TiNb4 (R-3m)
functional: r2SCAN
cell length a: 4.706 Å
cell parameter along the c axis: 13.94 Å
mass per unit volume: 7.815 g/cm3
average nearest-neighbour interatomic distance: 2.757 Å

potassium hafnium zirconium telluride K3HfZr2Te6 (#8)
functional: r²SCAN+SOC
remark: doubtful: it includes the strain energy of another functional's geometry
formation enthalpy: -1.11 eV atom⁻¹